At the r2SCAN+rVV10 level, the etch step CHF3(g) → CHF2 (on 1 P) + F (on 1 Ga) (CHF3 breaking its C-F bond) on adsorbate-free GaP(110) (A = 1.25 nm² per surface cell) shows a fluorine-carbon distance in the transition-state geometry, for the bond that breaks of 1.91 angstrom and a lower bound on the imaginary frequency of the first-order saddle point of 532 1/cm.
According to r2SCAN+rVV10, the etch step CHF3(g) → CHF2 (on 2 Ru) + F (on 1 Ru) (CHF3 breaking its C-F bond) on Ru(0001) at zero adsorbate coverage (A = 1.01 nm² per surface cell) (remark: its electronic state is in doubt) has a fluorine-carbon distance in the transition-state geometry, for the bond that breaks of 2.28 angstrom and a lower bound on the imaginary frequency of the first-order saddle point of 155 1/cm.